formula	space group	system	method	remark	result
the gas-phase ion-pair formation e⁻ + CF2Cl → CF2⁺ + Cl⁻ + e⁻	-	-	CCSD(T)//ωB97X-D3(BJ)	not checked against measurements	thermochemical threshold energy at 0 K 9.86 eV
Al₃C₄Y₅	No. 127	structure optimized with r2SCAN	PBEsol + Boltzmann transport with a constant mean free path	the same calculation in r2SCAN missed its lab check	ordinary weak-field Hall coefficient at 295 K (negative if electron-like) (field along a) -0.658 ×10⁻¹⁰ m³/C; ordinary weak-field Hall coefficient at 295 K (negative if electron-like) (field along c) -10.6 ×10⁻¹⁰ m³/C; ordinary weak-field Hall coefficient at 295 K (negative if electron-like) (averaged over directions) -3.97 ×10⁻¹⁰ m³/C
cadmium-doped wurtzite ZnO (4.17% of cation sites)	-	no applied stress, one quasirandom Zn₄₆Cd₂O₄₈ supercell, lowest-energy route found for polarity inversion of 48 f.u., path unconstrained	HSE06 on r²SCAN+rVV10 geometries	-	calculated band gap (at the transition state) 2.47 eV
Si(111) terminated with one H per outermost Si atom	-	etch step (*Si)3SiH + H2(g) → (*Si)2SiH2 + *SiH (H2 breaking the Si-Si back bond), in-plane supercell area: 1.15 nm2	RPBE//r²SCAN+rVV10	not checked against measurements	adsorption energy before reaction (negative if bound) -0.01 eV; reaction energy (from the separated reactants to the product) 1.10 eV